Computed values

| compound | symmetry | method | ΔE(VB1–VB2) [eV] |
|---|---|---|---|
| C5H10N7NaO2 | P-1 | r2SCAN+rVV10 | 0.01 |
| Cs<sub>2</sub>NaAlH<sub>6</sub> | #166 | r²SCAN | 0.13 |